Calculations on a neutral O vacancy defect in ZnInNO (space group Pmc2<sub>1</sub>, no. 26) (vs. pure elements, 32 atoms/cell) with HSE06 (remark: doubtful: it includes the strain energy of another functional's geometry) yield an energy of formation of 3.72 eV. Calculations on neutral Hf on the Nb site in Hf<sub>4</sub>NbN<sub>4</sub> (space group I4/m, no. 87) (vs. pure elements, 36 atoms/cell) with HSE06 (remark: doubtful: it includes the strain energy of another functional's geometry) yield an energy of formation of -0.30 eV. With vdW-DF-C09, we obtain for a neutral Au vacancy defect (5-fold site) in Sr<sub>2</sub>Au<sub>3</sub>AgGa<sub>4</sub> (space group P-4m2, no. 115) (vs. pure elements, 30 atoms/cell) (remark: doubtful: it includes the strain energy of another functional's geometry) an energy of formation of 1.54 eV. Calculations on neutral N in an interstitial position in K<sub>2</sub>HfTaO<sub>6</sub> (space group Fm-3m, no. 225) (vs. pure elements, 40 atoms/cell) with r²SCAN (remark: doubtful) yield an energy of formation of 0.88 eV.